{"compound": "Tl3MnHf2Se6", "space_group": "C2/m", "method": "r2SCAN+rVV10", "product of resistivity and electron mean free path along the least favourable axis [×10⁻¹⁶ Ω m²]": 228, "current spin polarisation P [%]": -14}
{"compound": "BaSr2Ag6", "space_group": "P6/mmm", "method": "r2SCAN", "product of resistivity and electron mean free path along the least favourable axis [×10⁻¹⁶ Ω m²]": 27.5}